{"formula": "tetragonal Hf2La2O5Te2", "sg": "I4/mmm", "xc": "r2SCAN+rVV10", "calculated E_g [eV]": 1.62}
{"formula": "monoclinic C10H20O2", "sg": "P21", "xc": "hybrid DFT (HSE06)", "calculated E_g [eV]": 7.22}
{"formula": "tetragonal Am4NpO10", "sg": "I4/mmm", "xc": "DFT (r2SCAN)", "ε_2 at 0.5 eV excluding the intraband (Drude) term": 27, "ε_2 at 0.75 eV excluding the intraband (Drude) term": 8.0, "ε_2 at 1 eV excluding the intraband (Drude) term": 4.6, "ε_2 at 1.25 eV excluding the intraband (Drude) term": 5.0, "ε_2 at 1.5 eV excluding the intraband (Drude) term": 5.3, "ε_2 at 2 eV excluding the intraband (Drude) term": 1.3}
{"formula": "orthorhombic UCs3S4", "sg": "Cmmm", "xc": "r2SCAN+rVV10", "calculated direct band gap [eV]": 1.13, "calculated fundamental gap including spin–orbit effects [eV]": 0.83}
{"formula": "triclinic AgK2SbCl6", "sg": "P-1", "xc": "r2SCAN+rVV10", "ΔE_f [eV per atom]": -1.50}
{"formula": "rhombohedral Bi3La8SbTe4", "sg": "R-3m", "xc": "r2SCAN+rVV10", "ΔE_f [eV per atom]": -1.63}
{"formula": "monoclinic MnAlO5P", "sg": "P21/c", "xc": "r2SCAN+U", "average electron effective mass [m_0]": 0.53}
{"formula": "orthorhombic Mn2LaSiN", "sg": "Cmcm", "xc": "DFT (r2SCAN)", "elastic tensor component C44 [GPa]": 79.5, "elastic tensor component C55 [GPa]": 81.8, "elastic tensor component C66 [GPa]": 74.5}
{"formula": "HgCrSbCl6", "sg": "P312", "xc": "r2SCAN+U+rVV10", "per-atom electron population of the occupied Sb(5p) states": 1.9, "per-atom electron population of the occupied Cl(3p) states": 5.4, "mean energy of the filled chlorine 3p states measured from the valence band edge [eV]": -3.30}
{"formula": "orthorhombic Ir4NiCo", "sg": "Cmc21", "xc": "DFT (r2SCAN)", "density of electronic states at ε_F [per eV per atom]": 1.10}
{"formula": "rhombohedral IrAuS2", "sg": "R-3m", "xc": "r2SCAN shifted to the HSE06 gap", "calculated blueshift of the absorption onset from the bandgap [eV]": 0.42, "direct absorption onset at α = 10 μm⁻¹ [eV]": 2.67, "optical absorption coefficient for vertical transitions at a wavelength of 589 nm [per μm]": 0.00, "theoretical maximum power conversion efficiency of a 0.5 μm thick solar cell from direct absorption [%]": 9.9}
{"formula": "Ga2AlCrS6", "sg": "C2/c", "xc": "r2SCAN shifted to the HSE06 gap", "long-wavelength refractive index": 2.60, "ε_inf": 6.75, "real refractive index (589 nm)": 2.80, "birefringence in the long-wavelength limit": 0.064, "birefringence (λ = 589 nm)": 0.069, "direct absorption onset at α = 1 μm⁻¹ [eV]": 2.55}